Computed values

When the reaction Si2Cl6 → Si2Cl5* + Cl* at a full inhibitor layer of aniline (bound by aniline → C6H6N* + ½ H2; 5.4 per nm²), less one molecule per cell, on bare (111) face of copper (1.48 nm² slab cell, gas phase at 10 Pa) is calculated with transition-state theory on optB88-vdW//r2SCAN+rVV10 (remark: not checked against measurements; an unconfirmed saddle; the inhibitors move aside, over an unknown barrier; with estimated vibrations), the log10 of the surface reaction rate constant relative to the adsorbed state, k in s⁻¹, T = 400 °C is -4.4.
When tetrakis(ethylmethylamido)hafnium adsorbed on SiC (4H polytype, (0001) surface, one H bound to each top Si) (A = 1.56 nm² per cell) is calculated with rev-vdW-DF2//r2SCAN+rVV10 (remark: not checked against measurements; on the hexagonally stacked one of this polytype's two terraces), the E_ads of the molecule (negative = bound) is -0.62 eV.
We ran r2SCAN+rVV10 on the reaction Ru(acac)2(CO)2 → Ru(acac)2(CO)* + CO (Ru(acac)2(CO)2 = bis(acetylacetonato)dicarbonylruthenium) at a full inhibitor layer of acetic acid (bound by AcOH + OH* → C2H3O2* + H2O; 0.7 per nm²) on SiOCH, modeled as methylated amorphous SiO₂ with 2.8 Si-CH₃ and 1.4 OH per nm² (A = 1.45 nm² per cell) (remark: not checked against measurements; one patch of a glass that a learned potential made; the slab may have a lower form) and found that its transition-state energy relative to the separated reactants is 1.29 eV, its shift of the transition-state energy by the inhibitor, inhibited less uninhibited surface, each at its best site is 0.49 eV, its final-state energy with products adsorbed, relative to reactants at infinite separation is 0.91 eV and its overall energy change of reaction from isolated reactants to isolated products is 1.22 eV.
When the reaction N-H* + Ru(C6H6)(chd) → N-Ru(C6H6)(chd·H)* (Ru(C6H6)(chd) = (benzene)(1,3-cyclohexadiene)ruthenium) on β-Si3N4(0001) with 6.0 OH and 6.0 NH per nm² (1.50 nm² cell) is calculated with r2SCAN+rVV10 (remark: this method missed its lab check on barriers; a higher saddle may lie on the way; a lower path may exist; a spin crossing wasn't calculated; other bonds change too; the saddle may be that of another motion; the slab has a lower form), the activation barrier relative to the adsorbed state is 3.00 eV and the transition-state energy relative to the separated reactants is 2.23 eV.
When the reaction Hf(NMe2)4 → C8H23HfN4* + H* (by C-H scission; Hf(NMe2)4 = tetrakis(dimethylamido)hafnium) at a full inhibitor layer of aniline (bound by aniline → C6H6N* + ½ H2; 3.0 per nm²), less one molecule per cell, on bare (111) face of rhodium (A = 0.99 nm² per cell) is calculated with optB88-vdW//r2SCAN+rVV10 (remark: not checked against measurements; its electronic state is in doubt; r2SCAN+rVV10's magnetism here may be an artefact), the transition-state energy relative to the separated reactants is -1.07 eV, the activation barrier relative to the adsorbed state is 0.40 eV, the shift of the transition-state energy by the inhibitor, inhibited less uninhibited surface, each at its best site is 1.73 eV and the final-state energy with products adsorbed, relative to reactants at infinite separation is -1.63 eV.
When the reaction Hf(NMe2)4 → C8H23HfN4* + H* (by C-H scission; Hf(NMe2)4 = tetrakis(dimethylamido)hafnium) at a full inhibitor layer of CF3C2H4SH (bound by CF3C2H4SH → C3H4SF3* + ½ H2; 6.1 per nm²) on bare (110) face of tungsten (1.48 nm² slab cell, gas phase at 10 Pa) is calculated with transition-state theory on rev-vdW-DF2//r2SCAN+rVV10 (remark: not checked against measurements; from a constrained structure, not a true saddle; with estimated vibrations), the Arrhenius activation energy of the surface reaction starting from the adsorbed state at 250 °C is 8.15 eV, the log10 of the surface reaction rate constant relative to the adsorbed state, k in s⁻¹, T = 250 °C is -70.0 and the lg of the reactive collision probability at the surface at 250 °C is -85.4.
We ran transition-state theory on r2SCAN+rVV10 on Mo(CO)6 adsorbed on a full inhibitor layer of 1,2,4-triazole (bound by triazole → C2H2N3* + ½ H2; 5.6 per nm²) on bare TiN(100) (1.78 nm² cell) (remark: not checked against measurements; with estimated vibrations) and found that its kB T² d ln k_des/dT for molecular desorption at 250 °C is 0.55 eV, its log10 of the desorption prefactor of the molecularly adsorbed species in s⁻¹ at 250 °C is 16.4, its log10 k_des (k_des in s⁻¹) for desorption of the intact molecule at 150 °C is 9.8, its log10 k_des (k_des in s⁻¹) for desorption of the intact molecule at 250 °C is 11.1 and its log10 k_des (k_des in s⁻¹) for desorption of the intact molecule at 350 °C is 11.9.
When tetrakis(dimethylamido)hafnium adsorbed on a full inhibitor layer of aniline (bound by aniline → C6H6N* + H*; 1.7 per nm²) on bare amorphous HfO₂ substrate (1.19 nm² slab cell, gas phase at 10 Pa) is calculated with transition-state theory on rev-vdW-DF2//r2SCAN+rVV10 (remark: not checked against measurements; one patch of a glass that a learned potential made; with estimated vibrations), the lg θeq for molecular adsorption at 250 °C, with no reactions considered is -6.2.
We ran transition-state theory on r2SCAN+rVV10 on the reaction Mo(CO)6 → Mo(CO)5* + CO* at a full inhibitor layer of acetic acid (bound by AcOH → C2H3O* + O* + ½ H2; 3.9 per nm²) on bare Mo(110) (1.54 nm² cell, gas at 10 Pa) (remark: not checked against measurements; from a constrained structure, not a true saddle; other bonds change too; with estimated vibrations) and found that its log10 of the first-order pre-exponential factor for reaction of the adsorbed species in s⁻¹ at 250 °C is 9.0 and its log10 of the surface reaction rate constant relative to the adsorbed state, k in s⁻¹, T = 250 °C is 0.0.
We ran optB88-vdW//r2SCAN+rVV10 on RuO4 adsorbed on a full inhibitor layer of 1-hexyne (bound by BuCCH → C6H9* + ½ H2; 6.3 per nm²), less one molecule per cell, on bare (0001) face of ruthenium (A = 1.57 nm² per cell) (remark: not checked against measurements; it binds more strongly between the inhibitors; the adsorbed precursor is ionized, so this holds only at about one per cell) and found that its E_ads of the molecule (negative = bound) is -0.87 eV.
When the reaction Ru(EtCp)* + H2 → RuH(EtCp)* + H* (with that H on an atom that held the fragment) on amorphous MoO3 with 4.1 OH per nm² (a model of molybdenum's native oxide), carrying the product of O-H* + Ru(EtCp)(NC4H4) → O-Ru(EtCp)* + pyrrole (1.46 nm² slab cell, gas phase at 10 Pa) is calculated with transition-state theory on optB88-vdW//r2SCAN+rVV10 (remark: not checked against measurements; from a constrained structure, not a true saddle; one patch of a glass that a learned potential made; the precursor's own reaction is doubtful; with estimated vibrations), the Arrhenius activation energy of the surface reaction starting from the adsorbed state at 250 °C is 0.88 eV, the log10 of the surface reaction rate constant relative to the adsorbed state, k in s⁻¹, T = 250 °C is 2.5, the log kb (base 10, backward reaction, s⁻¹) at 250 °C is 6.9 and the log₁₀ of the forward reaction rate per surface site (s⁻¹) at 250 °C, back reaction ignored is -4.5.
When the reaction O-H* + MoF6 → O-MoF5* + HF at a full inhibitor layer of butylphosphonic acid (bound by BuPO3H2 + OH* → PC4H10O3* + H2O; 5.4 per nm²), less one molecule per cell, on amorphous Al₂O₃ with 7.2 OH/nm² (A = 1.11 nm² per cell) is calculated with rev-vdW-DF2//r2SCAN+rVV10 (remark: not checked against measurements; one patch of a glass that a learned potential made; the reference layer relaxed to a lower form; the slab has a lower form), the shift of the transition-state energy by the inhibitor, inhibited less uninhibited surface, each at its best site is 0.91 eV.
When the reaction C4H10O3P* → C4H10O2P* + O* at a full inhibitor layer of butylphosphonic acid (bound by BuPO3H2 → PC4H10O3* + ½ H2; 5.4 per nm²) on bare (0001) face of cobalt (A = 1.47 nm² per cell) is calculated with transition-state theory on optB88-vdW//r2SCAN+rVV10 (remark: r2SCAN+rVV10 missed its lab check on layers' densities and losses; the products may lie far above their lowest places; with estimated vibrations), the log kb (base 10, backward reaction, s⁻¹) at 250 °C is 12.3.
When bis(ethylbenzene)molybdenum adsorbed on Si(100)-(2×1), with one Cl on each dimer atom (1.18 nm² cell) is calculated with transition-state theory on rev-vdW-DF2//r2SCAN+rVV10 (remark: not checked against measurements; a structure isn't fully relaxed; an electron probably moves on adsorption), the kB T² d ln k_des/dT for molecular desorption at 250 °C is 0.93 eV, the log10 k_des (k_des in s⁻¹) for desorption of the intact molecule at 150 °C is 7.0, the log10 k_des (k_des in s⁻¹) for desorption of the intact molecule at 250 °C is 9.2, the log10 k_des (k_des in s⁻¹) for desorption of the intact molecule at 350 °C is 10.6 and the log10 k_des (k_des in s⁻¹) for desorption of the intact molecule at 450 °C is 11.6.
When the reaction O-H* + MoCl5 → O-MoCl4* + HCl at a full inhibitor layer of trimethoxy(propyl)silane (bound by Si(nPr)(OMe)3 + H* → SiC5H13O2* + CH4O; 2.0 per nm²), less one molecule per cell, on native oxide of tungsten, modeled as amorphous WO₃ with 4.1 OH per nm² (1.46 nm² slab cell, gas phase at 10 Pa) is calculated with transition-state theory on optB88-vdW//r2SCAN+rVV10 (remark: not checked against measurements; from a constrained structure, not a true saddle; one patch of a glass that a learned potential made; with estimated vibrations), the Arrhenius activation energy of the surface reaction starting from the adsorbed state at 400 °C is 0.93 eV, the log10 of the surface reaction rate constant relative to the adsorbed state, k in s⁻¹, T = 400 °C is 6.3 and the lg of the reactive collision probability at the surface at 400 °C is -3.5.
We ran transition-state theory on r2SCAN+rVV10 on H2O adsorbed on a full inhibitor layer of butylphosphonic acid (bound by BuPO3H2 → PC4H10O3* + ½ H2; 4.8 per nm²) on bare Pt(111) (1.67 nm² cell, gas at 10 Pa) (remark: this method missed its lab check on layers' densities and losses) and found that its lg θeq for molecular adsorption at 250 °C, with no reactions considered is -8.2.